Calculations on V_O with 2 added H near the a-Al2O3/a-InGaZn4O7 interface (within non-crystalline InGaZn4O7, 0.2 Å from interface no. 2) with TASK (remark: one site in one model; the passivant doesn't stay bonded at the defect; includes a wider rearrangement of the stack; the same calculation in HSE06 missed its lab check) yield a (+4/+2) charge transition level above the VBM of amorphous InGaZn4O7 of 1.17 eV.